DFT results

Calculations on the initial uptake of MoOCl4 with no inhibitor on TiN(111) having a complete layer of O at the next N positions with H on one O in three, as against amorphous SiO<sub>2</sub> with 4.1 OH/nm² (precursor partial pressure 10 Pa) with transition-state theory on optB88-vdW//r2SCAN+rVV10 (no better than guessing on published processes) (remark: r2SCAN+rVV10 missed its lab check on sticking probabilities; first steps on ideal surfaces, not a film's selectivity; one patch of a glass that a learned potential made; the slab has a lower form; this approach missed its lab check on selectivity) yield a log10 of the uptake rate on oxidised TiN over that on SiO<sub>2</sub> at 250 °C of 1.1, a log10 of the uptake rate on oxidised TiN over that on SiO<sub>2</sub> at 400 °C of 1.9 and a log10 of the uptake rate on oxidised TiN over that on SiO<sub>2</sub> at 550 °C of 2.4.
With LAK + defect scattering theory, we obtain for a W vacancy defect in W<sub>5</sub>Si<sub>3</sub> (space group I4/mcm) (W on Wyckoff site 16k) (remark: not checked against measurements; spin-orbit coupling would change it) an orientationally averaged specific residual resistivity (dilute limit) of 46.6 μΩ cm per at.%.
Calculations on a Si atom (bonded to 3 O at 1.61 to 1.65 Å and 1 C at 1.91 Å; 0.7 Å into the amorphous SiO2 from the interface) in a stack of nitrided SiO2 on 4H-SiC(11-20) with HSE06 ΔSCF (remark: atoms' shifts narrowly missed their lab check; one small model of the interface; the frozen core made Si's shifts 12% too large in test molecules; includes this model's interface dipole) yield a Si 2p chemical shift from the average binding energy in the bulk-like region of the 4H-SiC of 1.95 eV.
With r2SCAN+rVV10, we obtain for AlMe3 adsorbed on bare hexagonal La2O3(0001) (coverage 0.83 per nm², intact) a surface deformation energy of 0.22 eV, an energy cost of distorting the adsorbate from its free geometry to its adsorbed geometry of 0.46 eV, an interaction term of the adsorption energy, with adsorbate and surface in their deformed geometries of -3.23 eV and a nonlocal vdW term of the adsorption energy of -0.41 eV.
With PBEsol, we obtain for TiN (space group Fm-3m) (compression ∥ [111], all other σ<sub>ij</sub> = 0) a compressive true stress σ<sub>true</sub> at 12% compressive strain of 52.7 GPa, a compressive true stress σ<sub>true</sub> at 14% compressive strain of 60.0 GPa, a compressive true stress σ<sub>true</sub> at 16% compressive strain of 65.9 GPa, a compressive true stress σ<sub>true</sub> at 18% compressive strain of 69.4 GPa, a compressive true stress σ<sub>true</sub> at 19.1% compressive strain of 69.8 GPa and a compressive true stress σ<sub>true</sub> at 20% compressive strain of 69.8 GPa.
With transition-state theory on rev-vdW-DF2//r2SCAN+rVV10, we obtain for the reaction P (adatom) + Si (top layer) → P (top layer) + Si (adatom) (an adatom's exchange into the top layer) on clean silicon (001) 2×1 surface under an equibiaxial in-plane strain of +1.5% (surface supercell of 2.44 nm²) (remark: not checked against measurements; a bare dimer is flat rather than buckled in some state; on this stretched face a flat dimer may be lower) a log10(k/s⁻¹) at 400 °C of 6.8, a log10(k/s⁻¹) at 600 °C of 8.2, a log10(k/s⁻¹) at 800 °C of 9.1 and a log10(k/s⁻¹) at 1000 °C of 9.7.
With harmonic transition-state theory on rev-vdW-DF2, we obtain for CH<sub>3</sub>C(C)C(CH)O(a) → CH<sub>3</sub>C(C)CO(a) + CH(a) on the ruthenium (0001) surface (remark: this method missed its lab check on barriers) a log10 of the forward rate coefficient in s⁻¹ at 200 °C of 8.7, a log10 of the forward rate coefficient in s⁻¹ at 300 °C of 9.5, a log10 of the forward rate coefficient in s⁻¹ at 400 °C of 10.0 and a log10(k<sub>rev</sub>/s⁻¹) at 300 °C, per site at unit coverages of 4.1.
With r2SCAN with HSE06 band edges, we obtain for C at the Ge position in rutile GeO<sub>2</sub> (Δμ<sub>i</sub> = 0 for all elements, relative to the elemental phases) (remark: not checked against measurements) an energy of defect formation with the Fermi level at the gap centre of 5.54 eV and a most stable charge state with the Fermi level at midgap of 0.00 e.
With LAK ΔSCF on r2SCAN geometries, we obtain for the O atom (of those within 4 Å) whose 1s level changes most at interstitial H (charge -1) in am-In<sub>2</sub>O<sub>3</sub> (remark: not checked against measurements; a learned potential made the glass; some sites include a lasting rearrangement of the glass; most sites probably have a lower form) a 1-sigma scatter of the oxygen 1s core-electron binding energy shift (ΔCEBE) across 16 sites of 0.26 eV.
Calculations on anatase TiO2 with 2 B for Ti and 1 O vacancy in 16 formula units (lowest arrangement found, stress-free, space group P-1, the ideal anatase cell's axes a ≤ b) with LDA (remark: the same calculation in PBEsol on the r2SCAN+rVV10 structure missed its lab check) yield an a-axis high-frequency permittivity ε<sub>∞</sub> of 6.04, a high-frequency dielectric constant along b of 5.73 and a c-axis electronic dielectric constant of 5.57.
With harmonic transition-state theory on rev-vdW-DF2, we obtain for the reaction MoO2Br2* → MoOBr2* + O* on Mo(110) (remark: this method missed its lab check on barriers; it probably has a faster way to split; further bonds break past the saddle) a log10 of the forward rate coefficient in s⁻¹ at 200 °C of 8.9, a log10 of the forward rate coefficient in s⁻¹ at 300 °C of 9.5, a log10 of the forward rate coefficient in s⁻¹ at 400 °C of 10.0, a log10(k<sub>rev</sub>/s⁻¹) at 300 °C, per site at unit coverages of 8.1 and a log10 γ at 300 °C, γ = reaction probability per gas-surface collision of 0.0.
Calculations on Si–N bond cleavage by HF together with H<sub>3</sub>O⁺ in the silicon nitride cluster model Si(OH)<sub>3</sub>-NHSiF<sub>3</sub> in aqueous solution (3 extra explicit H2O, [preassociated etchant] = 1 M, associative alternative to the lowest-energy path found) with ωB97M-V/C-PCM//B3LYP-D4 (remark: this method missed its lab check; ωB97M-V's Si-N barriers are far below those from measured etch rates) yield a ΔG‡(25 °C, largest rise from reactants or any earlier minimum) of 70.1 kJ/mol.